Simulation summary

compound  symmetry  case  functional  result
Sr3SSe2  P-3m1  at 1 GPa  r²SCAN  lowest zone-center optical phonon frequency (negative if imaginary) 82.85 cm^-1; average ε_∞ 4.598; isotropically averaged refractive index n(λ → ∞) 2.144; birefringence Δn (n_e − n_o) -0.003
CaFe2Si2  I4/mmm  +1% uniaxial strain along [100]  PET-OMat-S (machine-learned potential)  lowest zone-center optical phonon frequency (negative if imaginary) 189.0 cm^-1